First-principles data

B1 cadmium selenide; B1WC (remark: doubtful); theoretical maximum bandgap in the neighbourhood of the Fermi energy 0.341 eV; theoretical electronic gap between occupied and empty levels 0.341 eV; vs measured: CdSe (hexagonal, P63mc): band gap 1.74 eV
Hf4NO (#14), (001) slab, thickness t = 14.0 Å; LDA; electron work function 3.34 eV
CaAu2In (P63/mmc), Sn substituting for In, 1 in 8; LDA; near-Fermi-level density of states (DOS, window half-width ≈ 0.4 eV) 0.388 states/eV per atom
Sb8Se3 (#12), bromine substitutional on selenium (3-fold site), 1 of 9 replaced; r2SCAN+D3(BJ); lattice parameter a 7.331 Å; b-axis lattice constant 4.252 Å; cell parameter along the c axis 21.02 Å; average distance from the dopant site to its 3 nearest neighbors 3.094 Å; per-atom volume change ΔV/V_0 1.342 %
Sr3Au2Al7 (#12); HSE06; near-Fermi-level density of states (DOS, window half-width ≈ 0.4 eV) 0.353 states/eV per atom
ZrNi2Si2 (#139), titanium substitutional on zirconium, 1 of 5 replaced; PET-OMAD-S (machine-learned potential); substitution energy 1.02 eV
GdP5 (#11); HSE06; largest on-site spin moment 7.063 μ_B
CdHg2Zn5S8 (#156), selenium substitutional on sulfur (site 5 of 8), 1 of 24 replaced; r2SCAN; lattice parameter a 3.929 Å; cell parameter along the c axis 26.21 Å; average distance from the dopant site to its 4 nearest neighbors 2.466 Å; per-atom volume change ΔV/V_0 0.578 %
V4N2PAs (#187), chlorine substitutional on nitrogen, 1 of 8 replaced; r2SCAN; near-Fermi-level density of states (DOS, window half-width ≈ 0.4 eV) 0.628 states/eV per atom
AgNCO (#148), germanium substitutional on carbon, with 8.33% germanium; HSE06; theoretical maximum bandgap in the neighbourhood of the Fermi energy 2.975 eV; theoretical electronic gap between occupied and empty levels 2.975 eV
tribarium tungstate (Ba3WO6) (#12), (010) slab, thickness t = 9.1 Å; HSE06; ionization potential 5.71 eV
Cu2HgSnS2Se2 (C2), P substituting for S, 1 in 8; HSE06; substitution energy 1.37 eV
Sc2SbTe (#166), zirconium substitutional on scandium, 1 of 14 replaced; optB86b-vdW; near-Fermi-level density of states (DOS, window half-width ≈ 0.4 eV) 0.565 states/eV per atom
GaAl5P5As (#156), neutral missing phosphorus atom (site 5 of 5), 48-site supercell; HLE16; largest on-site spin moment 0.111 μ_B
BaSb2B2O7 (#155), mercury substitutional on boron, 1 of 6 replaced; r2SCAN; net spin magnetization integrated over the cell 1 μ_B; largest on-site spin moment 0.162 μ_B
titanium monoxide (TiO) (#189), tantalum substitutional on titanium (6-fold site), 1 of 18 replaced; r2SCAN; substitution energy 2.46 eV